Calculated properties

When Zr substituting for Fe in Fe3Ge (Pm-3m) (8.33% Zr) is calculated with GGA-PBEsol, the N(E) within ~0.4 eV of E$_{F}$ is 0.933 states/eV per atom, the DOS spin polarization near E$_{F}$ is -37.01 %, the total magnetization of the cell is 22.06 μB and the maximum atom-resolved spin moment is 2.347 μB.
When Sc$_{4}$ZrAg$_{3}$ (#123) is calculated with r2SCAN+SOC, the N(E) within ~0.4 eV of E$_{F}$ is 0.998 states/eV per atom.
When a neutral missing Sb atom in Ag$_{6}$SnSb (#123) (supercell of 32 atoms) is calculated with HSE, the N(E) within ~0.4 eV of E$_{F}$ is 0.249 states/eV per atom.
When Au substituting for Pt (site 7 of 7) in Pt7NiSi8 (Pm) (1 in 14) is calculated with MS0, the N(E) within ~0.4 eV of E$_{F}$ is 0.277 states/eV per atom.